{"formula": "interstitial O in amorphous In-Ga-Zn oxide (In:Ga:Zn = 2:1:3)", "case": "at a site where it rests at charge 0 as a peroxide ion, with O bonded to Zn at 1.95 Å, Zn at 2.13 Å, In at 2.24 Å, and O bonded to Zn at 2.02 Å, Ga at 2.16 Å, Zn at 2.47 Å, Fermi level at the conduction band minimum, against ½O2", "xc": "DD-PBE0", "remark": "a learned potential made the glass; not checked against measurements, and a related check on crystals missed; one site in one model", "formation energy (charge -2) [eV]": -1.51}
{"formula": "a Ge vacancy near the interface of HfO2 on Ge(001)", "case": "7.5 Å into the Ge from interface 1, the upper (001) face of Ge against HfO2, at a site bonded to 4 Ge, Fermi level at the VBM of Ge, against Ge", "xc": "DFT (r2SCAN)", "remark": "one site in one model; a nearby site is lower; a lower state of another sort isn't counted; not checked against measurements", "formation energy (charge 0) [eV]": 2.80}